DFT results

Q: What does DFT-r2SCAN give for Ti3NbGe2 (P-62m)?
A: The total magnetic moment per atom is 0.00 μB per atom.

Q: What does DFT-HSE06 give for Mn2HfSe4 (Cmmm)?
A: The average altermagnetic spin splitting (HSE06) is 0.098 eV.

Q: What does DFT-r2SCAN give for LiMg2CoFeS5 (P1)?
A: The calculated E_g^dir is 1.35 eV.

Q: What does DFT-r2SCAN give for a (10-10)-oriented ilmenite-type MgSiO3 surface?
A: The specific surface energy is 1.41 J/m².